With r2SCAN+rVV10//rev-vdW-DF2, we obtain for the reaction of adsorbed cyclo[CCHCHCHCH] with adsorbed O to adsorbed cyclo[CCCHCHCH] and OH on Rh(211) (remark: the same calculation in rev-vdW-DF2 missed its lab check; the slab's lower magnetic state isn't used) an Ea relative to separately adsorbed reactants of 1.51 eV.
With r2SCAN+rVV10//rev-vdW-DF2, we obtain for the reaction step from Zn(C2H5)* and IrCl3* to Zn(C2H5)Cl* and IrCl2* on the Ir(111) facet (remark: the same calculation in rev-vdW-DF2 missed its lab check) an Ea relative to separately adsorbed reactants of 0.72 eV.
Calculations on CH2CHCHCH* + O* → CH2CHCHC* + OH* on Ru(10-11) with optB88-vdW//rev-vdW-DF2 (remark: the same calculation in rev-vdW-DF2 missed its lab check) yield an Ea relative to separately adsorbed reactants of 1.09 eV.
With RPBE//rev-vdW-DF2, we obtain for the reaction N(CH3)2* + HCOOH* → HN(CH3)2* + HCOO* on Mo(110) an Ea relative to separately adsorbed reactants of 0.60 eV.